First-principles data

Calculations on an ultrathin sheet of FeI2 [P-3m1] (2 layers) with r2SCAN+rVV10 yield an electron work function of 5.00 eV. Calculations on a (110)-oriented B2 ScAg surface (12.2 Å film) with PBEsol yield an electron work function of 3.69 eV. Calculations on a (11-20)-oriented HfNbCN surface [R3m] (9.4 Å film) with r2SCAN+rVV10 yield an electron work function of 3.30 eV. Calculations on the (11-20) surface of TiAl [P-6m2] (7.2 Å film) with PBE yield an electron work function of 3.37 eV. Calculations on the (110) surface of YPtSb [F-43m] (13.8 Å film) with PBEsol yield an electron work function of 3.64 eV. With rev-vdW-DF2, we obtain for an ultrathin sheet of H2FeO2 [P-3m1] (5 layers) an electron work function of 2.07 eV. Calculations on a (110)-oriented Nb4PBr surface [P4mm] (9.5 Å film) with PBE yield an electron work function of 4.19 eV. Calculations on a (100)-oriented FeNiB2 surface [Pmn21] (9.2 Å film) with PBE (remark: doubtful) yield an electron work function of 5.08 eV. With PBEsol, we obtain for a (10-10)-oriented delafossite CuInO2 surface [R-3m] (4.8 Å film) an electron work function of 5.41 eV. Calculations on a (001)-oriented MnFe2Ni3 surface [P2/m] (6.1 Å film) with LDA yield an electron work function of 4.92 eV. Calculations on a (010)-oriented CoWP surface [Pnma] (7.4 Å film) with BLYP yield an electron work function of 4.16 eV. With PBE+D3(BJ), we obtain for a sheet of ZrSnSe4 [P2/m] (1 layer) an electron work function of 5.78 eV. Calculations on a (001)-oriented IrGe surface [Pnma] (6.3 Å film) with rev-vdW-DF2 yield an electron work function of 4.96 eV. With PBE, we obtain for the (100) surface of Sr2PdO3 [Immm] (7.2 Å film) an electron work function of 2.46 eV. Calculations on a (111)-oriented Ag surface [Fm-3m] (4.8 Å film) with PBE yield an electron work function of 4.54 eV. In experiments on it, the work function is 4.6 eV (single crystal, (111) face, UPS secondary electron cutoff). With BLYP, we obtain for the (100) surface of D023 ZrAl3 [I4/mmm] (10.0 Å film) an electron work function of 3.55 eV. Experiment gives ZrAl3 (phase not stated) a work function of 3.31 eV (1400 K, approximate).